Crystal, System, Functional, Remark, Result
SiO2 on Si0.75Ge0.25(001) strained to Si, "Si dangling bond (backed by two Si and one Ge, a model of the Pb1 centre) with added O near the interface, 1.0 Å into the Si0.75Ge0.25 from interface 1", HISS, "one site in one model; the site was built around H, so may be tight; a lower structure may be missing; the passivant also bonds to other atoms; its rebonding leaves an atom further out short of a bond; its depth differs with its charge; not checked against measurements", binding energy (positive if bound) relative to a free O atom (charge +1 before and after) 7.14 eV; binding energy (positive if bound) relative to a free O atom (charge 0 before and after) 7.03 eV; binding energy (positive if bound) relative to a free O atom (Fermi level at the VBM of Si0.75Ge0.25) 7.09 eV; binding energy (positive if bound) relative to a free O atom (Fermi level at mid-gap of Si0.75Ge0.25) 7.03 eV
free-standing (100) slab of tetragonal (P42/nmc) Hf0.5Zr0.5O2 with 8 cation layers, "orientation referred to a 3.6 Å × 3.6 Å × 5.2 Å cell, cation planes alternately Hf and Zr, 1 surface O replaced 1:1 with NH per 37 Å² on each face", HSE06 on r²SCAN+rVV10 geometries, not checked against measurements; it may have no barrier to the lower form; sensitive to the arrangement of H; only metastable; the k-mesh can miss a band edge, "electron affinity (from the bulk band edge, mean of both faces) 1.27 eV"
hydrolysis of the Y–O bond in the Y2O3 cluster model YCl2(H2O)-OY(OH)2(H2O) by H2O in aqueous solution, "neat H₂O, hydrolytic route, 3 added explicit H₂O", ωB97M-V/SMD//B3LYP-D4, "this method missed its lab check; the change with temperature is unreliable; the metal has fewer neighbors than in many solids, so may react far more easily than its film; the metal may hold too few waters; ωB97M-V's barriers on metals are below measured ones; forms with a further bridge, which can be much lower, were left out", "Gibbs energy barrier at 80 °C (largest rise from the reactants or any minimum reached first) 60.0 kJ/mol; log10 of the Eyring rate per bond in s⁻¹ (80 °C, in pure water) 4.0; Gibbs energy barrier at 160 °C (largest rise from the reactants or any minimum reached first) 62.7 kJ/mol; log10 of the Eyring rate per bond in s⁻¹ (160 °C, in pure water) 5.4"
"cubic rocksalt (B1) GaN with lithium and titanium substituting 12.5% and 25% of the cations, respectively", "σ = 0, single SQS configuration, Ga30Ti12Li6N48", r²SCAN+rVV10, -, effective coordination number of Ga 5.7; mean bond length of Ga 2.090 Å; effective coordination number of Li 5.9; mean bond length of Li 2.193 Å; effective coordination number of Ti 5.6; mean bond length of Ti 2.061 Å
bare m-HfO2(-111) surface, "Co atom (bonded to 5 C and Co; one of 2 alike) of intact adsorbed dicobalt hexacarbonyl tert-butylacetylene, θ = 0.76 nm⁻²", PBEsol ΔSCF on r²SCAN+rVV10 geometries, "its lab check passed, but had no case like this; its calibration, in a metal, may not carry over; at best metastable, as a reacted form is lower; less sure for a transition metal in a compound", "core-level Co 2p3/2 binding energy (from the vacuum level of the adsorbate-free surface, calibrated to one measured line) 785.55 eV"
aluminum nitride, "nitrogen-site carbon, charge state +5, off-site C (interstitial–vacancy-like), free-carrier scattering neglected, defect concentration 1×10²⁰ cm⁻³, directionally averaged", r²SCAN + T-matrix and Boltzmann transport, this method missed its lab check on dopants that give free carriers; the defect's scattering is probably a little low, lattice thermal conductivity at 200 K 138 W/(m K); lattice thermal conductivity at 400 K 79.1 W/(m K); lattice thermal conductivity at 600 K 59.7 W/(m K)
reaction Ni(iPr-amd)2* → Ni(iPr-amd)* + iPr-amd* on Al/Ni-terminated NiAl(110) precovered with 2.4 CH3 per nm², "1.64 nm² cell, iPr-amd: N,N'-diisopropylacetamidinate", harmonic transition-state theory on rev-vdW-DF2, "this method missed its lab check on clean surfaces' barriers; only an estimate, as no saddle converged; may be too fast, as any rise to the separated fragments isn't counted", log10 of the forward rate constant in s⁻¹ (200 °C) 6.9; log10 of the forward rate constant in s⁻¹ (300 °C) 8.0; log10 of the forward rate constant in s⁻¹ (400 °C) 8.7
Ge(111) with one F on each top Ge atom, "etch step (*Ge)3GeF + MeOH(g) → (*Ge)3Ge(OCH3) + HF(g) (MeOH replacing F), periodic surface cell, 1.25 nm² in area", rev-vdW-DF2//r²SCAN+rVV10, r2SCAN+rVV10 missed its lab check on barriers, "activation barrier (from the adsorbed state) 0.36 eV; transition-state energy (relative to the separated reactants) -0.22 eV; reverse barrier (from the adsorbed products) 0.25 eV; overall barrier (largest rise from any state to a later one, desorption included) 0.52 eV"